Calculations on a statistically disordered mixed crystal of Co2MnGa0.25Sb0.75 (Fm-3m) with r2SCAN yield a ΔE_mix of -9.9 meV atom⁻¹, an interaction parameter Ω of -0.211 eV per shared site, a net spin moment m_s of 1.38 μ_B/atom, a volumetric mass density of 9.12 g cm⁻³ and a V/V_Vegard − 1 of -0.1 %. With r2SCAN, we obtain for a statistically disordered mixed crystal of Re0.75Ru0.25 (P63/mmc) an E_f of -0.04 eV atom⁻¹. Calculations on the point defect V_K in KBi2CuS4 (Cmc21) (growth conditions giving the lowest defect formation energy) with r²SCAN with HSE06 band edges (remark: further charges may be stable) yield a formation energy with the Fermi level at midgap of 0.67 eV. With r²SCAN with HSE06 band edges, we obtain for the point defect Mg_Zn in Mg6CdZnO8 (P4/mmm) (growth conditions giving the lowest defect formation energy) (remark: Its formation energy is below zero at every Fermi level, so either the crystal takes up this defect in bulk, or a competing phase that would limit it isn't listed) a formation energy at the VBM for charge state 0 of -0.29 eV. Calculations on the (001) CaNi2Si2 surface (I4/mmm) (terminated by Ca over Si) with r2SCAN yield a work function Φ of 2.54 eV. Calculations on C_O–N_O in monoclinic zirconia (P21/c) with r2SCAN (remark: a level of C_O–N_O may be missing) yield a lowest energy found relative to the nearest-neighbour configuration for defects 3.66 Å apart in charge state -3 of -0.04 eV and a lowest energy found relative to the nearest-neighbour configuration for defects 3.88 Å apart in charge state -3 of -0.08 eV. Calculations on Ge on As's site in Mg3As2 (Ia-3) (site 8a at 0 0 0, in the growth that favours it most) with r²SCAN with HSE06 band edges yield a formation energy at the VBM for charge state +2 of 1.30 eV, a formation energy at the VBM for charge state +1 of 1.00 eV, a formation energy at the VBM for charge state 0 of 1.24 eV and a formation energy at the VBM for charge state -1 of 2.08 eV. Calculations on EuIn2P2 (P63/mmc) with r²SCAN+rVV10 yield an E_f of -0.80 eV atom⁻¹.